Simulation summary

tetragonal InSnTe2 (P4/mmm), +1% biaxial strain in the (001) plane, other dimensions held by MACE-MPA-0 (machine-learned potential) -> E(ε) − E(0) 1.786 meV atom⁻¹, average in-plane normal stress (+ tensile, − compressive) 0.871 GPa
hexagonal Nb3Te4 (P6_3/m), +1.5% biaxial strain in the (0001) plane, other dimensions held by SevenNet-l3i5 (machine-learned potential) -> E(ε) − E(0) 3.731 meV atom⁻¹, average in-plane normal stress (+ tensile, − compressive) 1.446 GPa
hexagonal GdNiAl9 (P6_3/mmc) by PBE+U -> volume 17.6 Å³ per atom
chalcopyrite CuInSe2 (I-42d), -2% uniaxial strain along [001] by PET-OMAD-S (machine-learned potential) -> E(ε) − E(0) 0.953 meV atom⁻¹, longitudinal stress in uniaxial tension (+) or compression (−) -0.589 GPa
alpha-Ga2O3 (R-3c) by SCAN -> calculated direct band gap 3.153 eV [experiment: smallest direct gap 5.32 eV (corundum)]
monoclinic ordered Si0.125Ge0.875 (Cm), -1% biaxial strain in the (010) plane by GFN1-xTB (tight binding) -> volume 23.7 Å³ per atom
tetragonal Sr2ZrNbO6 (P4/mmm), on the lattice of Sr2TiNbO6 by DFT-PBE -> mean distance to the closest neighbouring atom 2.156 Å, average distance from the Zr site to its 6 nearest neighbors 2.014 Å
monoclinic ordered W0.5Mo0.5GeSi (Cm), -3% biaxial strain in the (010) plane by DFT-PBEsol -> D(E) averaged from about 0.4 eV below to about 0.4 eV above E_F 0.179 states/eV per atom
monoclinic GaAl2BAs4 (Cm), +2.4% uniaxial strain along [100] by DFT (LDA) -> electron effective mass 0.21 m0
Mn10Ge3Si3 (P-62m) by DFT-PBE -> volume 13.0 Å³ per atom
monoclinic ordered Ge0.5Sn0.5O2 (P2_1/c) by DFT-PBE -> lowest optical-branch frequency at the BZ center (negative for an imaginary mode) 128.4 1/cm
tetragonal HfTa3NbC5 (I4mm), +1.5% biaxial strain in the (100) plane, other dimensions held by SevenNet-l3i5 (machine-learned potential) -> E(ε) − E(0) 10.82 meV atom⁻¹, average in-plane normal stress (+ tensile, − compressive) 9.715 GPa
CuAu-ordered In0.5Ga0.5Sb (P-4m2) by DFT-PBEsol -> E_form -0.08 eV per atom
rhombohedral ordered AlP0.5As0.5 (R3m), -0.5% biaxial strain in the (0001) plane by DFT-PBEsol -> lowest optical-branch frequency at the BZ center (negative for an imaginary mode) 84.87 1/cm, direction-averaged optical dielectric constant 8.883
Sr4Ir3CrO12 (P-1) by DFT-r2SCAN -> maximum spin magnetic moment on a single atom 2.720 μB
monoclinic ScIn2AlO6 (Cm) by DFT (LDA) -> electron effective mass 0.32 m0